Calculated properties

When titanium tin carbide MAX phase (10-10) (slab: large) is calculated with RPBE, the hydrogen adsorption energy calculated with the RPBE functional is 0.13 eV, the *OH adsorption energy ΔE from RPBE is -0.87 eV and the DFT-RPBE adsorption energy of atomic hydrogen minus that of OH is 1.00 eV.